compound; case; functional; remark; lower limit of the base-10 logarithm of the rate of uptake on TiN(100) relative to that on SiO2 at 150 °C; lower limit of the base-10 logarithm of the rate of uptake on TiN(100) relative to that on SiO2 at 250 °C; upper limit of lg(R_TiN(100)/R_SiO2) at T = 150 °C; upper limit of lg(R_TiN(100)/R_SiO2) at T = 250 °C
bare (100) face of TiN vs. amorphous SiO2 with 4.1 OH per nm²; "initial uptake of (cyclopentadienyl)indium after the inhibitor (dimethylamino)trimethylsilane (100 Pa; a layer with a one-molecule gap in each cell wherever it stays), at 10 Pa precursor"; transition-state theory on r²SCAN+rVV10 (no better than guessing on published processes); "this method missed its lab check on sticking probabilities; first steps on ideal surfaces, not a film's selectivity; one patch of a glass that a learned potential made; the limits are for a further step that takes 1 s or no time; the reference surface relaxed to a lower form; the slab has a lower form; this approach missed its lab check on selectivity; uptake on SiO2 may be too high; uptake on TiN(100) may be too low"; 4.9; 1.5; 6.6; 5.5